DFT results

TlAuMg4 (#97) was studied in AM05+SOC, where its density of electronic states g(E) within roughly 0.2 eV on either side of the Fermi level equals 0.345 states/eV per atom.
NbTiHfGe (#99) (on the lattice of HfTiNbSn) was studied in r²SCAN, where its density of electronic states g(E) within roughly 0.2 eV on either side of the Fermi level equals 0.767 states/eV per atom and its average v_F equals 3.250 10⁵ m/s.